Simulation summary

Experimentally, Rh2O3 (III, Pbca) has a band gap of 1.2 eV. corundum-type rhodium(III) oxide was studied in DFT (PBE), where its computed direct band gap equals 0.831 eV.
Measurements on BaS (Fm-3m) find a static permittivity of 11.3. Within DFT (PBEsol), NaCl-type barium sulfide is found to have a static k value of 14.7.
Within DFT (PBEsol), GeSi2N4(010) (P2_1/m) (4.5 Å film) is found to have a mean nearest-neighbour (NN) spacing of 1.700 Å, a slab thickness d between the centres of the outermost atoms of 3.666 Å and a shortest interatomic distance of 1.616 Å.
ScAl3O6 (R3) was studied in DFT (PBE), where its conduction-band effective mass equals 2.56 m₀.
A sheet of SnSSe (P3m1) (1 layer) was studied in BLYP+D3, where its energy of cleavage equals 0.43 J/m².
Within r2SCAN meta-GGA, GaBP2(11-20) (R3m) (7.1 Å film) is found to have a mean nearest-neighbour (NN) spacing of 2.035 Å, a slab thickness d between the centres of the outermost atoms of 6.184 Å and a shortest interatomic distance of 1.927 Å.
The (11-20) surface of PtSeTe (P3m1) (5.9 Å film) was studied in DFT (PBEsol), where its density of electronic states g(E) within roughly 0.2 eV on either side of the Fermi level equals 0.333 states/eV per atom.
Within DFT (PBE), a neutral P vacancy (4-fold site) in WP2 (Cmc21) (36-atom cell, P-rich) is found to have a defect formation energy of 3.12 eV.
MgZn2Te3(11-20) (P3m1) (8.7 Å film) was studied in SCAN, where its IP equals 5.63 eV.
A neutral Sn vacancy in zinc-blende SnC (F-43m) (32-atom cell) was studied in PBE0 (remark: doubtful), where its computed width of the largest electronic gap close to EF equals 1.062 eV.
Experiment gives undoped KBr (phase not stated) a band gap of 7.4 eV (single crystal, direct). Ba substituting for K in KBr (R-3m) (under -2.4% of biaxial strain in the (111) plane, 12.5% Ba) was studied in DFT (PBE), where its computed width of the largest electronic gap close to EF equals 3.998 eV and its computed energy separation between the highest filled and lowest empty states equals 0.000 eV.
Al2AsSb (Cm) was studied in PBE+D3(BJ), where its volume equals 25.9 Å³/atom.